Computed values

Compound, Symmetry, System, Theory, net spin moment [μB/atom]
Fe5Al4Si, "P4/mmm, no. 123", "under biaxial strain of +3% in the (110) plane, other dimensions fixed", TM, 0.20
ZnFeSb, "P4/nmm, no. 129", same cell size and shape as CuFeSb, DFT (LDA), 0.62